{"compound": "C16H12I2MnN8", "space_group": "C2/c", "method": "r2SCAN+rVV10", "net magnetization [μ_B/atom]": 0.13}
{"compound": "CoMnSc2O6", "space_group": "P21/c", "method": "HSE06", "calculated VBM–CBM gap [eV]": 2.79}
{"compound": "Cu3SiSe4", "space_group": "I-42m", "method": "r2SCAN", "Cu 3d PDOS at E_F (states/eV/Cu atom)": 0.75, "Si 3p PDOS at E_F (states/eV/Si atom)": 0.048, "Se 4p PDOS at E_F (states/eV/Se atom)": 0.74}
{"compound": "Zr5Ge4", "space_group": "P41212", "method": "r2SCAN", "N(E_F) [per eV per atom]": 0.57}
{"compound": "Rb3AmO4", "space_group": "P2/c", "method": "r2SCAN", "ΔE_hull [meV/atom]": 0.0, "atomisation energy per atom [eV per atom]": 4.03, "density ρ [g/cm3]": 5.92, "formation enthalpy with spin-orbit coupling [eV per atom]": -2.122}
{"compound": "FeCuZn2", "space_group": "R-3m", "method": "r2SCAN", "ε_2^inter(3 eV)": 14, "ε_2^inter(5 eV)": 6.3}
{"compound": "UNi4P2", "space_group": "P42/mnm", "method": "r2SCAN", "remark": "metallic, and in good metals electrons carry most of the heat", "bulk-to-shear modulus ratio": 2.58, "longitudinal sound velocity [km s⁻¹]": 5.37, "transverse acoustic velocity [km s⁻¹]": 2.71, "mean sound velocity v_m [km s⁻¹]": 3.04, "θ_Debye [K]": 387, "minimum lattice thermal conductivity [W/(m·K)]": 1.1}
{"compound": "Ba4Pd3Cu", "space_group": "Pmm2", "method": "r2SCAN", "ratio of absorption cross-section to particle volume for a small sphere suspended in water at wavelengths of 400 to 700 nm [μm²/μm³]": 19, "ratio of absorption cross-section to particle volume for a small sphere suspended in water at wavelengths of 700 to 1350 nm [μm²/μm³]": 8.1}
{"compound": "ScNb5", "space_group": "Cmmm", "method": "r2SCAN", "width of the energy range where the principal components of Re ε differ in sign [eV]": 0.00, "mean ε2 over 800–2500 nm (interband only, no Drude term)": 54}
{"compound": "C14H8N6O4Pb", "space_group": "P21212", "method": "r2SCAN+rVV10 shifted to the HSE06 gap", "energy at which direct absorption first reaches 1 per micrometre [eV]": 3.00, "calculated absorption edge offset above E_g [eV]": 0.02, "energy at which direct absorption first reaches 10 per micrometre [eV]": 3.50, "linear absorption coefficient (direct transitions, 589 nm) [per μm]": 0.00, "ideal PCE at 0.5 μm absorber thickness (direct transitions only) [%]": 4.5}
{"compound": "Li4MoBr6F", "space_group": "F-43m", "method": "r2SCAN+U+rVV10 shifted to the HSE06 gap", "long-wavelength limit of the optical refractive index n_∞": 1.81, "high-frequency dielectric constant": 3.28, "589 nm refractive index": 1.86, "Abbe number (ν_d)": 20, "energy at which direct absorption first reaches 1 per micrometre [eV]": 3.72, "calculated absorption edge offset above E_g [eV]": 0.53}
{"compound": "CaAgSb2", "space_group": "P4/nmm", "method": "r2SCAN+rVV10", "N(E_F) [per eV per atom]": 0.51}
{"compound": "Rb6I3Br2Cl", "space_group": "C2/m", "method": "r2SCAN+rVV10", "m_e* at 20° from [10−1] [m₀]": 0.36, "m_e* at 21° from [101] [m₀]": 0.38, "electron m* (∥ b) [m₀]": 0.39}
{"compound": "FeNi2Pt", "space_group": "I-4m2", "method": "r2SCAN", "Fe 3d PDOS at E_F (states/eV/Fe atom)": 0.43, "Ni 3d PDOS at E_F (states/eV/Ni atom)": 1.34, "Pt 5d PDOS at E_F (states/eV/Pt atom)": 0.35}
{"compound": "NaAcCd2O4", "space_group": "I4/mmm", "method": "r2SCAN", "valence-band separation E_v1 − E_v2 [eV]": 0.00}
{"compound": "La4IrPtI2", "space_group": "P2/m", "method": "r2SCAN+rVV10", "ε_2^inter(0.5 eV)": 24, "ε_2^inter(0.75 eV)": 25, "ε_2^inter(1 eV)": 15, "ε_2^inter(1.25 eV)": 8.4, "ε_2^inter(1.5 eV)": 11, "ε_2^inter(2 eV)": 7.6}